Calculated properties

binary-encounter-Bethe (BEB) theory on G0W0 levels//ωB97X-D3(BJ) predicts that gaseous iBu (name: isobutyl radical) (remark: not checked against measurements) has a total cross section for ionization by electron impact at 10 eV of 0.152 Å², a total cross section for ionization by electron impact at 12 eV of 0.345 Å², a total cross section for ionization by electron impact at 15 eV of 1.42 Å², a total cross section for ionization by electron impact at 20 eV of 4.10 Å², a total cross section for ionization by electron impact at 30 eV of 8.08 Å² and a total cross section for ionization by electron impact at 50 eV of 11.2 Å².
binary-encounter-Bethe (BEB) theory on Hartree-Fock orbitals with an ωB97M-V threshold predicts that gaseous SbS2 (name: antimony disulfide) (remark: not checked against measurements; its ionization threshold is unsure) has a total cross section for ionization by electron impact at 10 eV of 0.265 Å² and a total cross section for ionization by electron impact at 12 eV of 1.37 Å².
binary-encounter-Bethe (BEB) theory on G0W0 levels//ωB97X-D3(BJ) predicts that gaseous B(SMe)3 (name: tris(methanethiolato)borane) (remark: not checked against measurements) has a total cross section for ionization by electron impact at 10 eV of 0.455 Å², a total cross section for ionization by electron impact at 12 eV of 1.87 Å², a total cross section for ionization by electron impact at 15 eV of 4.79 Å², a total cross section for ionization by electron impact at 20 eV of 10.4 Å², a total cross section for ionization by electron impact at 30 eV of 17.9 Å² and a total cross section for ionization by electron impact at 50 eV of 23.1 Å².
binary-encounter-Bethe (BEB) theory on G0W0 levels//ωB97X-D3(BJ) gives gaseous Pd(PF3) (name: (trifluorophosphine)palladium) (remark: not checked against measurements) a total cross section for ionization by electron impact at 10 eV of 0.286 Å², a total cross section for ionization by electron impact at 12 eV of 1.17 Å², a total cross section for ionization by electron impact at 15 eV of 2.45 Å², a total cross section for ionization by electron impact at 20 eV of 4.70 Å², a total cross section for ionization by electron impact at 30 eV of 8.36 Å² and a total cross section for ionization by electron impact at 50 eV of 11.7 Å².